DFT results

When a neutral O vacancy (next to 3 Al and 1 Cu) in CuGaAl4O8 (space group F-43m) (28-atom cell, from the pure elements) is calculated with vdW-DF-cx (remark: doubtful: it includes the strain energy of another functional's geometry), the ΔE_f is 4.64 eV.